Task: estimate the r²SCAN+rVV10 result for NbSn3S2Se6 (space group P3m1).
Answer: average volume per atom 24.6 A^3/atom

Task: estimate the DFT (r2SCAN) result for monoclinic SnCd5Se3TeS2 (space group Cm).
Answer: DOS within ~0.4 eV of E_F 0.062 states/eV per atom

Q: What does DFT (LDA) give for tetragonal CO2 (space group P42/mnm) (at 1.5 GPa)?
A: The effective mass of electrons is 1.09 m₀.

Q: What does DFT (r2SCAN) give for orthorhombic Fr3NaBrCl3 (space group Amm2)?
A: The strong-absorption onset (α = 10 μm⁻¹) is 5.758 eV, the optical reflectivity at a wavelength of 589 nm is 6.224 %, the n at 589 nm is 1.665, the imaginary refractive index (589 nm) is 0.000, the n at 193 nm is 1.998 and the imaginary refractive index (193 nm) is 0.301.